Simulation summary

When the reaction MoCl5 → MoCl4* + Cl* at a full inhibitor layer of acetic acid (bound by AcOH → C2H3O2* + ½ H2; 7.4 per nm²), less one molecule per cell, on bare W(110) surface (1.48 nm² cell, gas at 10 Pa) is calculated with transition-state theory on rev-vdW-DF2//r²SCAN+rVV10 (remark: not checked against measurements; each molecule is taken to wait as the bound ion; the adsorbed precursor is ionized, so this holds only at about one per cell; the inhibitors move aside, over an unknown barrier; with estimated vibrations), the Arrhenius activation energy E_a with the adsorbed state as initial state, T = 400 °C is 1.37 eV, the decadic logarithm of the rate coefficient in s⁻¹ for reaction out of the adsorbed state at 400 °C is 1.1 and the log10 of the site-normalised forward rate (s⁻¹) at 400 °C, reverse step neglected is -0.3.
When the reaction O-H* + CoCp(CO)2 → O-Co(CO)2* + CpH (CoCp(CO)2 = dicarbonyl(cyclopentadienyl)cobalt) on amorphous SiO2 with 4.1 OH/nm² (1.45 nm² cell, gas at 10 Pa) is calculated with transition-state theory on r²SCAN+rVV10 (remark: this method missed its lab check on sticking probabilities; a lower path may exist; one patch of a glass that a learned potential made; other bonds change too; the slab has a lower form), the Arrhenius activation energy E_a with the adsorbed state as initial state, T = 250 °C is 2.00 eV, the log10 of the forward prefactor in s⁻¹ at 250 °C, with the adsorbed state as the initial state is 13.1, the decadic logarithm of the rate coefficient in s⁻¹ for reaction out of the adsorbed state at 250 °C is -6.2, the log10 of the backward rate constant (s⁻¹) at 250 °C is 6.6 and the log10 of the reaction probability per impingement at T = 250 °C is -15.4.